According to r2SCAN+U, Tl2Co(SO4)2·6H2O [No. 14] has a H 1s PDOS per atom integrated over occupied states of 0.4, a barycentre of the filled part of the H 1s band referenced to the valence band edge Ev of -7.59 eV, a S 3p PDOS per atom integrated over occupied states of 1.2, a barycentre of the filled part of the S 3p band referenced to the valence band edge Ev of -6.38 eV, an O 2p PDOS per atom integrated over occupied states of 5.0 and a barycentre of the filled part of the O 2p band referenced to the valence band edge Ev of -3.78 eV.
According to DFT-r2SCAN, Sc5NiRh4 [No. 123] has a reflectance at a wavelength of 450 nm of 30 %, a reflectance at a wavelength of 550 nm of 41 %, a reflectance at a wavelength of 633 nm of 57 % and a reflectance at a wavelength of 650 nm of 58 %.
According to r2SCAN+rVV10, C10H12N2O7 [No. 1] has an electron m* (∥ a) of 1.3 m₀, an electron effective mass at 6° from the b axis of 20 m₀ and an electron effective mass at 5° from the normal to the ab plane of 47 m₀.
According to DFT-r2SCAN, Rh2FeAl [No. 123] has an average QTAIM atomic volume of Rh of 18.8 Å³, an average QTAIM atomic volume of Fe of 10.0 Å³ and an average QTAIM atomic volume of Al of 5.3 Å³.
According to DFT-r2SCAN, LaIr2In7 [No. 139] has a theoretical band gap Eg of 0.0 eV.
At the DFT-r2SCAN level, PaGeO4Br [C2/m] shows a mean Bader effective charge QB of Pa of 3.00 e, a mean Bader effective charge QB of Ge of 2.52 e, a mean Bader effective charge QB of O of -1.24 e and a mean Bader effective charge QB of Br of -0.57 e.
According to DFT-r2SCAN, PuIr4B4 [No. 86] has a DOS at the Fermi level of 0.28 per eV per atom.
At the DFT-r2SCAN level, La5Ni2In4 [No. 55] shows an enthalpy of formation of -0.6 eV/atom.
According to DFT-r2SCAN, SrCaPd2 [P4/mmm] has an energy width ΔE of the hyperbolic window of 0.00 eV and a mean imaginary dielectric constant ε₂ due to interband transitions at wavelengths of 800 to 2500 nm of 35.
According to DFT-r2SCAN, MgAu2Al [No. 225] has a N(EF) with SOC of 0.25 per eV per atom.
At the DFT-r2SCAN level, GdRh3C [No. 221] shows a mean Bader effective charge QB of Gd of 1.58 e, a mean Bader effective charge QB of Rh of -0.26 e and a mean Bader effective charge QB of C of -0.80 e.
According to DFT-r2SCAN, Sc2Mg2Fe [No. 139] has an electric field gradient (EFG) Vzz at scandium nuclei of 1.13 ×10²¹ V/m², a ηQ(Sc) of 0.00, an absolute value of the nuclear quadrupole coupling constant of scandium of 6.00 MHz, a highest NQR transition frequency for Sc of 1.29 MHz, an electric field gradient (EFG) Vzz at magnesium nuclei of -0.29 ×10²¹ V/m² and a ηQ(Mg) of 0.00.
At the r2SCAN+rVV10 level, Na4HfTe4 [No. 121] shows an electron band mass of 0.88 m₀.
According to DFT-r2SCAN, Li2MgPt2Si2 [No. 166] has an unscreened free-electron (Drude) plasma energy of 6.25 eV, an unscreened plasma energy (minimum over polarisation directions) of 1.97 eV, a lowest bulk plasmon energy of 16.74 eV, a plasmonic FOM (−Re ε/Im ε) at 633 nm of 0.51, an αs (opaque sample) of 38 % and a T_vis of a 10 nm film of 38 %.
At the DFT-HSE06 level, Mg2NiWO6 [No. 146] shows a theoretical smallest valence-to-conduction band separation at the same k-point of 4.19 eV and a theoretical Eg (with SOC) of 4.02 eV.
According to r2SCAN+U+rVV10, CsNaCoBr4 [P21/m] has a density of states effective mass for electrons of 13 m₀, an effective density of states in the conduction band at room temperature of 1.2e+21 per cm³, an energy of the next same-spin conduction band above the lowest conduction band of 0.01 eV, a hole effective mass of 6.3 m₀, a mh* (DOS) of 6.2 m₀ and a VB effective density of states at room temperature of 3.9e+20 per cm³.
According to DFT-r2SCAN, Mg2Pd6Cu [No. 136] has an unscreened free-electron (Drude) plasma energy of 4.26 eV, an unscreened plasma energy (minimum over polarisation directions) of 2.94 eV, a lowest bulk plasmon energy of 7.09 eV, a plasmonic FOM (−Re ε/Im ε) at 633 nm of 0.35, an αs (opaque sample) of 37 % and a T_vis of a 10 nm film of 27 %.
At the DFT-r2SCAN level, La2CuGa [No. 59] shows a color coordinate L* of 81, a CIELAB red-green coordinate a* of 3, a b* of 3 and a CIELAB chroma C* of 4.
At the DFT-HSE06 level, C18H24CuN6O6 [No. 2] shows a largest magnitude of the magnetisation integrated over one Cu-centred atomic sphere of 0.68 μ_B.
At the DFT-r2SCAN level, WC-type ZrSe (remark: metallic, and in good metals electrons carry most of the heat) shows a ratio of bulk to shear moduli (K/G) of 1.62, a longitudinal speed of sound of 5.72 km/s, a vt of 3.33 km/s, a Debye velocity of 3.69 km/s, a Debye temp. of 404 K and a minimum lattice thermal conductivity κ_min of 0.93 W/m·K.
At the r2SCAN+U level, Hg-1223 (Hg-1223) shows a shortest Cu–O bond length of 1.93 Å, a shortest Hg–O bond length of 1.97 Å, a shortest Ca–O bond length of 2.48 Å and a shortest Ba–O bond length of 2.72 Å.
According to DFT-r2SCAN, RaSr2OsO6(O2) [No. 10] has an Eg (r2SCAN, no SOC) of 0.44 eV.
According to DFT-r2SCAN, Gd3NiAlS7 [No. 173] has a bulk modulus B of 66 GPa.
At the DFT-r2SCAN level, Pd6Ag5Bi [No. 71] shows an interband part of Im ε(ω) at a photon energy of 0.5 eV of 83, an interband part of Im ε(ω) at a photon energy of 0.75 eV of 53, an interband part of Im ε(ω) at a photon energy of 1 eV of 32, an interband part of Im ε(ω) at a photon energy of 1.25 eV of 27, an interband part of Im ε(ω) at a photon energy of 1.5 eV of 22 and an interband part of Im ε(ω) at a photon energy of 2 eV of 17.
At the DFT-r2SCAN level, Ba2CaCu2ZnO6 [P4/mmm] shows a ratio of bulk to shear moduli (K/G) of 2.56, a longitudinal speed of sound of 5.00 km/s, a vt of 2.53 km/s, a Debye velocity of 2.84 km/s, a Debye temp. of 340 K and a minimum lattice thermal conductivity κ_min of 0.90 W/m·K.
According to DFT-r2SCAN, Ta5Si [No. 65] has a real part of the relative permittivity at 633 nm of -1.5 and an ε2 at 633 nm of 28.
At the DFT-r2SCAN level, Ru4Ga3Sn [No. 123] shows an energy width ΔE of the hyperbolic window of 0.00 eV and a mean imaginary dielectric constant ε₂ due to interband transitions at wavelengths of 800 to 2500 nm of 6.2.
According to GW (G₀W₀@r2SCAN), zinc(II) sulfide [No. 156] has a theoretical smallest valence-to-conduction band separation at the same k-point of 3.70 eV, a quasiparticle renormalization factor Z at the VBM of 0.78, a QP renormalization factor Z_CBM of 0.82, a theoretical Eg (with SOC) of 3.68 eV and a theoretical smallest direct gap including spin–orbit coupling (SOC) of 3.68 eV. Measurements on ZnS (phase not stated) find a band gap of 3.6 eV (300 K). Measurements on ZnS (sphalerite, F-43m) find a band gap of 3.8 eV (p-type).
At the DFT-r2SCAN level, BaAuIn4 [No. 63] shows an absorption cross section per particle volume (C_abs/V) for a small sphere immersed in water, 400 to 700 nm of 15 μm²/μm³ and an absorption cross section per particle volume (C_abs/V) for a small sphere immersed in water, 700 to 1350 nm of 3.3 μm²/μm³.
According to DFT-r2SCAN, Mn2Ni3IrGa2 [No. 115] has a volume magnetization μ0M of 1.11 T and a Fermi-level spin polarization of -23 %.
At the r2SCAN+rVV10 level, Cs2Mg2Te3 [No. 12] shows an enthalpy of formation of -1.2 eV/atom.
According to DFT-HSE06, Ag3Pd3GaO8 [C2/m] has a theoretical band gap Eg of 1.1 eV.